First-principles data

Ho5Au2Sb (I4/mcm) by r2SCAN -> real part of the dielectric function at 633 nm -3.5, ε2 at 633 nm 14
Zr5RuCu4 (P4/mmm) by r2SCAN -> real part of the dielectric function at 633 nm -1.8, ε2 at 633 nm 17
CaMgPdAg (F-43m) by r2SCAN -> real part of the dielectric function at 633 nm -13, ε2 at 633 nm 2.6
Ba2Pd4Ga3Ge (P-4m2) by r2SCAN -> real part of the dielectric function at 633 nm -11, ε2 at 633 nm 13
orthorhombic molybdenum digermanide by r2SCAN -> real part of the dielectric function at 633 nm 24, ε2 at 633 nm 11
GdIn (P4/mmm) by r2SCAN -> real part of the dielectric function at 633 nm 3.0, ε2 at 633 nm 19
Fe4Al3Si (P4/mmm) by r2SCAN -> real part of the dielectric function at 633 nm 2.6, ε2 at 633 nm 17
Sr3Ni4Ir2As6 (Immm) by r2SCAN -> real part of the dielectric function at 633 nm -0.70, ε2 at 633 nm 12